Calculated properties

## Sr2SH2 (I4/mmm)
N12 results
G_VRH: 21.25 GPa
E_Hill: 55.26 GPa
elastic constant C11: 112.7 GPa
elastic constant C12: 9.04 GPa
elastic constant C13: 20.13 GPa